First-principles data

[r2SCAN] amorphous InGaZnO4, O atom (bonded to 1 In, 1 Ga and 1 Zn; 3.35 Å from the defect) at an O vacancy holding one H (charge +1; as H on metal; the missing O was bonded to 1 In, 2 Ga and 1 Zn; nearest metals Ga at 1.9 Å, Zn at 2.1 Å, In at 2.3 Å, Ga at 2.5 Å and Ga at 2.9 Å) (remark: such values missed their lab check; a learned potential made the glass): C_Q (e²qQ/h) of ¹⁷O = 5.47 MHz, electric-field-gradient (EFG) asymmetry η = 0.31